Formula & Case & Method & Remark & E_form (EF = electrode Fermi level, μ referenced to molecular O2) [eV] & Scavenging energy of this site's O into the electrode onto an inner N site, the displaced N moving towards or into the interface (negative if favorable) [eV] & ΔE_scav for O from this site into a N vacancy already present in the electrode (< 0 favourable) [eV] & Segregation energy of this site's O to the nearer interface (negative = segregation favored) [eV] \\
\hline
oxygen vacancy in TiN(001)/m-HfO2(010)/TiN(001) stack with 7.5 extra O atoms per nm² & 7.0 angstrom from the electrode's outer atomic plane at interface no. 2, inside monoclinic HfO2, bonding partners 4 Hf, 9.4×10¹³ per square centimetre & LAK & one site in one model; only metastable here; not checked against measurements & 6.66 & 6.08 & 1.47 & 4.40 \\